MGGAC gives orthorhombic Ag2InBi3 (Amm2) (+0.5% (001) biaxial strain) a mean density of states in a window of roughly ±0.2 eV centred on EF of 0.401 states/eV per atom.
rMS-RPBEl predicts that orthorhombic Sr2CrO3H (Immm) (remark: not the ground state) has a mean density of states in a window of roughly ±0.2 eV centred on EF of 0.143 states/eV per atom, a spin polarization near the Fermi level of 100 % and a highest spin moment of any atom of 2.760 Bohr magnetons.
HSE06+D3(BJ) gives Hf3Te2 (I4/mmm) (+1.2% biaxial strain in the (001) plane) a mean density of states in a window of roughly ±0.2 eV centred on EF of 0.326 states/eV per atom, an energy relative to the unstrained structure of 5.553 meV/atom and a mean in-plane stress (negative in compression) of 3.095 GPa.
PBEsol predicts that Sc5Co (C2/m) has a mean density of states in a window of roughly ±0.2 eV centred on EF of 1.311 states/eV per atom.